Simulation summary

| crystal | case | method | remark | result |
|---|---|---|---|---|
| ligand redistribution RhH(CO)₄(g) + SiH₂Cl₂(g) → RhCl(CO)₄(g) + SiH₃Cl(g) | - | ωB97X-D3(BJ) | - | interatomic distance R(Rh-Cl) of the newly created bond in the first product 2.36 Å; Rh–Cl Mayer bond order in the first product (new bond) 0.90; q_Rh (Hirshfeld, product 1) 0.23 e; new Si–H bond length in the second product 1.48 Å; Si–H Mayer bond order in the second product (new bond) 0.95; Hirshfeld atomic charge of Si in the second reaction product 0.34 e |
| the reactant complex of the gas-phase ligand exchange RhCl(PF3)2 + Zn(C2H5)2 → Rh(C2H5)(PF3)2 + Zn(C2H5)Cl | singlet | ωB97X-D3(BJ) | - | scissile Rh–Cl bond distance 2.33 Å; bond order (Mayer) of the Rh–Cl bond broken on going from reactants to products 0.66; scissile Zn–C bond distance 1.98 Å; bond order (Mayer) of the Zn–C bond broken on going from reactants to products 0.91; separation of the rhodium and carbon atoms between which the reaction forms a bond 3.58 Å; Mayer bond order of the Rh–C bond formed in the reaction 0.00 |
| the transition state of the gas-phase protolysis RhCl(CO)2 + N2H4 → Rh(NH2NH)(CO)2 + HCl | singlet path, step 1 of 2 | ωB97X-D3(BJ) | - | scissile Rh–Cl bond distance 3.17 Å; bond order (Mayer) of the Rh–Cl bond broken on going from reactants to products 0.17; scissile H–N bond distance 1.04 Å; bond order (Mayer) of the H–N bond broken on going from reactants to products 0.84; separation of the rhodium and nitrogen atoms between which the reaction forms a bond 2.08 Å; Mayer bond order of the Rh–N bond formed in the reaction 0.89 |
| gas-phase protolysis Rh(Me-amd)(CO)2 + HCl → RhCl(CO)2 + HMe-amd | HMe-amd: N,N'-dimethylacetamidine, Me-amd: N,N'-dimethylacetamidinate | ωB97X-D3(BJ) | - | interatomic distance R(Rh-Cl) of the newly created bond in the first product 2.24 Å; Rh–Cl Mayer bond order in the first product (new bond) 0.84; q_Rh (Hirshfeld, product 1) 0.27 e; new H–N bond length in the second product 1.00 Å; H–N Mayer bond order in the second product (new bond) 0.97 |
| saddle point for the gas-phase RhCl(PF₃)₂ + Al(CH₃)₃ → Rh(CH₃)(PF₃)₂ + Al(CH₃)₂Cl ligand-exchange reaction | step 1 of 2 on the singlet surface | ωB97X-D3(BJ) | - | scissile Rh–Cl bond distance 2.32 Å; bond order (Mayer) of the Rh–Cl bond broken on going from reactants to products 0.83; scissile Al–C bond distance 2.16 Å; bond order (Mayer) of the Al–C bond broken on going from reactants to products 0.49; separation of the rhodium and carbon atoms between which the reaction forms a bond 2.18 Å; Mayer bond order of the Rh–C bond formed in the reaction 0.67 |
| product complex for the gas-phase silylation reaction RhCl₃ + SiH₄ → Rh(SiH₃)Cl₂ + HCl | multiplicity: singlet | ωB97X-D3(BJ) | - | scissile Rh–Cl bond distance 2.43 Å; bond order (Mayer) of the Rh–Cl bond broken on going from reactants to products 0.47; scissile H–Si bond distance 3.62 Å; bond order (Mayer) of the H–Si bond broken on going from reactants to products 0.00; separation of the rhodium and silicon atoms between which the reaction forms a bond 2.27 Å; Mayer bond order of the Rh–Si bond formed in the reaction 0.99 |
| the gas-phase ligand exchange RhCl3 + Zn(C2H5)2 → Rh(C2H5)Cl2 + Zn(C2H5)Cl | - | ωB97X-D3(BJ) | a ground state's spin is unsure | d(Rh-Cl) for the reacting bond of reactant 1 2.16 Å; BO_Mayer(Rh–Cl) of the reacting bond in reactant 1 1.09; Hirshfeld atomic charge on rhodium in reactant 1 0.47 e |
| gaseous RhCl⁺ | quartet, cation of: rhodium monochloride | ωB97X-D3(BJ) | - | d(Rh–Cl) 2.124 Å |
| the reactant complex of the gas-phase silylation RhCl(CO)2 + Si2H6 → Rh(SiH3)(CO)2 + SiH3Cl | singlet | ωB97X-D3(BJ) | - | scissile Rh–Cl bond distance 2.31 Å; bond order (Mayer) of the Rh–Cl bond broken on going from reactants to products 0.79; Si–Si distance (breaking bond) 2.33 Å; Mayer index for the Si–Si bond that undergoes scission 0.90; separation of the rhodium and silicon atoms between which the reaction forms a bond 2.50 Å; Mayer bond order of the Rh–Si bond formed in the reaction 0.44 |
| ligand redistribution RhCl₃(g) + Al(CH₃)₃(g) → Rh(CH₃)Cl₂(g) + Al(CH₃)₂Cl(g) | - | ωB97X-D3(BJ) | a ground state's spin is unsure | d(Rh-Cl) for the reacting bond of reactant 1 2.16 Å; BO_Mayer(Rh–Cl) of the reacting bond in reactant 1 1.09; Hirshfeld atomic charge on rhodium in reactant 1 0.47 e |
| the gas-phase ligand exchange RhCl(PF3)2 + BH3 → RhH(PF3)2 + BH2Cl | - | ωB97X-D3(BJ) | - | d(Rh-Cl) for the reacting bond of reactant 1 2.26 Å; BO_Mayer(Rh–Cl) of the reacting bond in reactant 1 0.86; Hirshfeld atomic charge on rhodium in reactant 1 0.13 e; R_B–H (reacting bond in reactant 2) 1.20 Å; MBO(B–H) for the reacting bond in the second reactant 0.98; boron partial charge in reactant 2 (Hirshfeld scheme) 0.18 e |
| RhH(CO)₄ + HCl → RhCl(CO)₄ + H₂ (gas-phase protonolysis) | - | ωB97X-D3(BJ) | - | interatomic distance R(Rh-Cl) of the newly created bond in the first product 2.36 Å; Rh–Cl Mayer bond order in the first product (new bond) 0.90; q_Rh (Hirshfeld, product 1) 0.23 e; bond length d_H-H (new bond in product 2) 0.76 Å; Mayer bond order of the new H-H bond in the second product 1.00 |